Computed values

ThSi2-type yttrium disilicide (110), thickness t = 11.1 Å / r²SCAN+SOC / theoretical bandgap: 0.00 eV; vs measured: bulk YSi2 (phase not stated): band gap 0 eV (metallic, no gap)
Ti2Nb5Mo (100) (#139), thickness t = 11.4 Å / HSE / theoretical bandgap: 0.00 eV